Compound & Symmetry & Case & Functional & Remark & Result \\
\hline
Li2Al2SSe3 & C2 & - & PBEsol & - & softest optical mode frequency at q = 0 (negative if unstable) 78.58 cm-1; ε$_{∞}$ (isotropic average) 4.949; long-wavelength refractive index n$_{∞}$ averaged over polarisation directions 2.225 \\
trigonal Co$_{5}$IrNi$_{3}$ & P31m & - & PET-OMat-S (machine-learned potential) & - & atomic volume 11 A^3/atom \\
MgCd2HgS4 & Pm & +2.4% uniaxial strain along [001], other dimensions held & r2SCAN & without LO-TO splitting & maximum zone-center phonon frequency (no LO-TO splitting) 321 cm-1 \\
rock-salt scandium monoselenide & Fm$\bar{3}$m & (110)-plane biaxial strain: -0.75% & r2SCAN & - & electronic density of states near the Fermi level (within about 0.2 eV) 0.595 states/eV per atom; Fermi-surface average of v$_{F}$ 6.673 10⁵ m/s; E$_{strain}$ 1.137 meV per atom; ⟨σ$_{∥}$⟩ (tension positive) -1.233 GPa \\
SrFe2O6 & P-31m & - & OFR2 & not the ground state & net spin moment 0.7 Bohr magnetons per atom \\
tetragonal ZrTiCuIn & P4mm & - & PBEsol & - & formation energy -0.2 eV/atom \\
KRb3H4Po4 & Imm2 & - & r2SCAN & - & electronic density of states near the Fermi level (within about 0.4 eV) 0.424 states/eV per atom \\
β-WB & Cmcm & +0.5% uniaxial strain along [001] & TM & - & electronic density of states near the Fermi level (within about 0.2 eV) 0.392 states/eV per atom; Fermi-surface average of v$_{F}$ 6.684 10⁵ m/s; E$_{strain}$ 0.314 meV per atom; σ (uniaxial, tension positive) 2.097 GPa \\
ε-tantalum(III) nitride & P$\bar{6}$2m & P = 2 GPa & HSE06 & - & electronic density of states near the Fermi level (within about 0.2 eV) 0.066 states/eV per atom \\
CaZnVO4 & Imma & - & r2SCAN & - & volumetric mass density 4.290 g/cm3; average nearest-neighbour interatomic distance 1.889 angstrom; cell parameter a 6.208 angstrom; b-axis lattice constant 6.615 angstrom; lattice constant c 8.309 angstrom; average nearest-neighbor distance around Ca (CN = 6) 2.302 angstrom \\
LiPd2Sn & Fm-3m & on the lattice of ZrPd2Sn & r2SCAN & - & electronic density of states near the Fermi level (within about 0.2 eV) 0.429 states/eV per atom; Fermi-surface average of v$_{F}$ 8.395 10⁵ m/s \\
MgCdTe2 & P-4m2 & +3% biaxial strain in the (001) plane & LDA & - & E$_{strain}$ 6.876 meV per atom; ⟨σ$_{∥}$⟩ (tension positive) 1.103 GPa \\
orthorhombic Sn$_{3}$SiCGe$_{3}$ & Amm2 & - & mBEEF & doubtful: it includes the strain energy of another functional's geometry & energy of mixing ΔE$_{mix}$ (reference states: Si$_{4}$CGe$_{3}$ and Sn$_{4}$CGe$_{3}$, both in space group Amm2) 39.30 meV per atom \\
monoclinic ordered Sc$_{0.5}$Al$_{0.5}$N & C2/m & - & M05-2X & - & computed lowest direct bandgap 6.208 eV \\
monoclinic LaY$_{3}$Sb$_{2}$Se$_{2}$ & Pm & -1.5% biaxial strain parallel to (100), zero out-of-plane strain & r2SCAN & without LO-TO splitting & maximum zone-center phonon frequency (no LO-TO splitting) 196 cm-1 \\
CdBe4S2Se3 & Imm2 & -3% uniaxial strain along [010] & SCAN+rVV10 & - & computed lowest direct bandgap 2.367 eV \\
tetragonal RbAgTe & P4/nmm & - & r2SCAN & - & softest optical mode frequency at q = 0 (negative if unstable) 21.94 cm-1 \\
tetragonal AgCuAsO$_{4}$ & I$\bar{4}$ & - & SCAN0 & - & highest spin moment of any atom 0.822 μB \\
γ-trigermanium tetranitride & Fd$\bar{3}$m & - & GW (G0W0@HSE06) & - & computed lowest direct bandgap 3.691 eV \\
tetragonal NdCoSi$_{3}$ & I4mm & - & r2SCAN & - & formation energy -0.6 eV/atom \\
Al3PAsSb & P3m1 & - & r2SCAN+D4 & - & atomic volume 24 A^3/atom \\
tetragonal ordered AlP$_{0.8}$Sb$_{0.2}$ & I$\bar{4}$ & (001)-plane biaxial strain: -1.5% & PBEsol & - & softest optical mode frequency at q = 0 (negative if unstable) 110.4 cm-1; lattice thermal conductivity at 300 K, averaged over x, y and z 24.30 W/(m K); κ$_{L}$ (⊥ c, 300 K) 24.43 W/(m K); κ$_{L}$ along the c axis at 300 K 24.05 W/(m K); average lattice thermal conductivity of the isotopically pure crystal at 300 K 24.52 W/(m K) \\
BaFeCoP2 & I-4m2 & - & r2SCAN & - & formation energy -0.8 eV/atom \\
Zn2Sn & Fm-3m & - & r2SCAN & - & softest optical mode frequency at q = 0 (negative if unstable) 108.0 cm-1 \\